Computed values

Q: What does rev-vdW-DF2 give for CH3C(C)CH2 adsorbed on Al/Ru-terminated RuAl(110) (remark: this method missed its lab check)?
A: The reaction energy of formation from gaseous CH4 and gaseous H2 is 3.04 eV.

Task: estimate the rev-vdW-DF2 result for COOH(ad) on a Mo(110) slab preloaded with 2.3 C5H4Et groups per nm² (slab cell with a surface area of 1.75 nm²) (remark: this method missed its lab check on clean surfaces).
Answer: E_f [H2O(g)/CH4(g)/H2(g) reference] 0.85 eV

Q: What does RPBE//rev-vdW-DF2 give for SiCl3/PF3-covered δ-Ni2Si(100) (b < a < c, Ni-terminated, 1.9 PF3/nm²) (slab cell with a surface area of 1.05 nm²) (remark: the same calculation in rev-vdW-DF2 missed its lab check on clean surfaces)?
A: The E_f [HCl(g)/SiH4(g)/H2(g) reference] is -2.55 eV and the shift in adsorption energy vs. the clean surface (positive if weaker) is 0.25 eV.

Q: What does r2SCAN+rVV10//rev-vdW-DF2 give for SiH2I adsorbed on Si-terminated PtSi(011) (axes b < a < c) precovered with 4.4 PF3 per nm² (slab cell with a surface area of 1.58 nm²) (remark: the same calculation in rev-vdW-DF2 missed its lab check on clean surfaces; the surface itself rearranges; the layer rearranges into a higher form than its reference, and a lower one may exist; an adsorbed state may be short-lived; the layer has a lower arrangement that the search missed; the search may have missed a lower arrangement of the layer)?
A: The E_f [SiH4(g)/HI(g)/H2(g) reference] is -1.57 eV and the shift in adsorption energy vs. the clean surface (positive if weaker) is 0.41 eV.